pristine α-Al2O3(0001), surface Al atom (bonded to 3 O, and to F of the adsorbate; 0.2 Å above the adsorbate-free surface's top heavy atom) beside intact adsorbed CF4, coverage 0.73 per nm² by r2SCAN ΔSCF on r2SCAN+rVV10 geometries (remark: its lab check passed, but had no case like this; its calibration, in a metal, may not carry over) -> Al 2p3/2 BE (vs. E_vac of the adsorbate-free surface, one-point calibration to experiment) 79.09 eV
clean β-Si3N4(0001) surface, Al atom (bonded to 2 C and Cl, and to N of the surface) of intact adsorbed AlMe2Cl, coverage 0.67 per nm² by PBEsol ΔSCF on r2SCAN+rVV10 geometries (remark: its lab check passed, but had no case like this; the surface is metastable, as it has a lower form; its calibration, in a metal, may not carry over; at best metastable, as a reacted form is lower) -> Al 2p3/2 BE (vs. E_vac of the adsorbate-free surface, one-point calibration to experiment) 80.84 eV
pristine RuAl(110), surface Al atom (bonded to 6 Ru and Al, and to O of the adsorbate; 0.1 Å above the adsorbate-free surface's top heavy atom; one of 2 alike) beside intact adsorbed Si(OEt)4, coverage 1.00 per nm² by PBEsol ΔSCF on r2SCAN+rVV10 geometries (remark: its lab check passed, but had no case like this; its calibration, in a metal, may not carry over; at best metastable, as a reacted form is lower) -> Al 2p3/2 binding energy (referenced to the Fermi level, calibrated to one measured line) 72.23 eV
bare AlN(10-10), surface Al atom (bonded to 3 N, and to O of the adsorbate; 0.1 Å above the adsorbate-free surface's top heavy atom; one of 2 alike) beside reacted acetylacetone (enol) (split into C5H7O2 (on Al and N) and H (on N)), coverage 1.08 per nm² by r2SCAN ΔSCF on r2SCAN+rVV10 geometries (remark: its lab check passed, but had no case like this; its calibration, in a metal, may not carry over; other products may be lower) -> Al 2p3/2 BE (vs. E_vac of the adsorbate-free surface, one-point calibration to experiment) 78.02 eV
gaseous chlorodiethylaluminium (AlEt2Cl), Al atom (bonded to 2 C and Cl), isolated molecule by RPBE ΔSCF on r2SCAN+rVV10 geometries (remark: its lab check passed, but lacked some of these elements; its calibration, in a metal, may not carry over) -> EB(Al 2p3/2) (E_vac = 0, calibrated to one experimental line) 79.99 eV
bare Al(111), surface Al atom (bonded to 6 Al, and to N of the adsorbate; 0.7 Å above the adsorbate-free surface's top heavy atom) beside intact adsorbed SiMe3(NMe2), coverage 0.91 per nm² by r2SCAN ΔSCF on r2SCAN+rVV10 geometries (remark: its lab check passed, but had no case like this) -> Al 2p3/2 binding energy (referenced to the Fermi level, calibrated to one measured line) 73.13 eV, ΔBE(Al 2p3/2) vs. the substrate peak 0.48 eV, Al 2p3/2 core-level shift excluding final-state screening, relative to the same line of the substrate 0.58 eV, relaxation contribution to the Al 2p3/2 chemical shift with respect to the substrate peak -0.10 eV
pristine NiAl(110), surface Al atom (bonded to 6 Ni and 4 Al, and to O of the adsorbate; 0.1 Å above the adsorbate-free surface's top heavy atom; one of 2 alike) beside intact adsorbed CF3COOH, coverage 1.08 per nm² by RPBE ΔSCF on r2SCAN+rVV10 geometries (remark: its lab check passed, but had no case like this; its calibration, in a metal, may not carry over) -> Al 2p3/2 binding energy (referenced to the Fermi level, calibrated to one measured line) 72.72 eV
(0001) face of ruthenium with 25% of its hcp hollows filled by oxygen in a 2×2 superstructure, Al atom (bonded to 3 C, and to O of the surface) of intact adsorbed AlEt3, coverage 0.99 per nm² by RPBE ΔSCF on r2SCAN+rVV10 geometries (remark: its lab check passed, but had no case like this; its calibration, in a metal, may not carry over) -> Al 2p3/2 binding energy (referenced to the Fermi level, calibrated to one measured line) 71.87 eV
silanol-terminated SiO2 (α-cristobalite, (101) face) with 4.9 single ≡Si–OH sites per nm², Al atom (bonded to 3 Cl, and to O of the surface) of intact adsorbed AlCl3, coverage 0.61 per nm² by HSE06 ΔSCF on r2SCAN+rVV10 geometries (remark: its lab check passed, but had no case like this; its calibration, in a metal, may not carry over) -> Al 2p3/2 BE (vs. E_vac of the adsorbate-free surface, one-point calibration to experiment) 81.03 eV
p(2×2) asymmetric-dimer reconstruction of clean Si(100), Al atom (bonded to H and 2 C, and to 3 Si of the surface) of intact adsorbed AlHMe2, coverage 0.85 per nm² by r2SCAN ΔSCF on r2SCAN+rVV10 geometries (remark: its lab check passed, but had no case like this; its calibration, in a metal, may not carry over; at best metastable, as a reacted form is lower; less sure, as electrons probably drifted into a level that the hole pulls down) -> Al 2p3/2 BE (vs. E_vac of the adsorbate-free surface, one-point calibration to experiment) 79.70 eV